Simulation summary

LaLu2O4 in Cmcm | LDA (VWN) | near-Fermi-level density of states (DOS, window half-width ≈ 0.4 eV) 0.264 states/eV per atom
FeN in I4/mmm | PBEsol (remark: doubtful) | mean NN distance 2.009 angstrom
C4H4Cl2 in P-1, pressure: 1.5 GPa | rSCAN | effective mass of electrons 1.09 m_0
SrTe3 in P-421m, pressure: 0.5 GPa | GAM | volume per atom 36 Å^3/atom
AlGd3O in P-4m2, pressure: 1.5 GPa | r²SCAN+SOC | magnetic moment 0.0 Bohr magnetons per atom
TiMo2Si2C5 in P3m1 | PBEsol | E_form 0.2 eV/atom
Hg2PoTe in P4/mmm, +3% uniaxial deformation along [110] | HSE12 | volume per atom 30 Å^3/atom
BiLa4S7 in P-4m2, pressure: 1 GPa | HSE06 | near-Fermi-level density of states (DOS, window half-width ≈ 0.4 eV) 0.174 states/eV per atom